{"compound": "Fe3Rh5Si2", "space_group": "R-3m", "system": "double counting: fixed, bands: r2scan, kelvin: 600", "method": "r2SCAN+DMFT at 600 K with a fixed double counting", "smaller of the magnetic-ion shares of the valence and conduction band edge states in DMFT, taken as 0 when no gap exists or a wide band sets it [%]": 0.00, "average long-lived magnetic moment of the Fe atoms from DMFT [Bohr magnetons]": 2.80}
{"compound": "TaFe2As3", "space_group": "I4/mmm", "method": "r2SCAN+rVV10", "ΔE_f [eV per atom]": -0.03}
{"compound": "LaMo3N5", "space_group": "Cmcm", "method": "r2SCAN", "ΔE_f [eV per atom]": -0.66}
{"compound": "BeHgO2", "space_group": "P1", "method": "r2SCAN+rVV10", "V/N [Å³ per atom]": 12.2}
{"compound": "AlGaO5Pt", "space_group": "P6_3mc", "method": "r2SCAN", "magnetic moment per atom [Bohr magnetons per atom]": 0.00}
{"compound": "FeMn", "space_group": "R-3m", "method": "r2SCAN", "magnetic moment per atom [Bohr magnetons per atom]": 2.23}
{"compound": "Se5Sn3", "space_group": "P-6m2", "method": "r2SCAN+rVV10", "V/N [Å³ per atom]": 25.9}
{"compound": "O6RuW", "space_group": "P2", "method": "r2SCAN+rVV10", "magnetic moment per atom [Bohr magnetons per atom]": 0.00}
{"compound": "Pb3SiZr5(21-30) slab", "space_group": "P6_3/mcm", "method": "r2SCAN", "workfunction [eV]": 4.06}
{"compound": "Mn4O5Zn(10-10) slab", "space_group": "P6_3mc", "method": "r2SCAN+U", "E_vac − E_VBM [eV]": 3.93}
{"compound": "CuNiF8", "space_group": "P2/c", "method": "HSE06", "theoretical min. direct gap [eV]": 1.57}
{"compound": "AuF7Ru", "space_group": "Pnma", "method": "r2SCAN+rVV10", "remark": "the magnetic order is undecided", "magnetic moment per atom [Bohr magnetons per atom]": 0.22}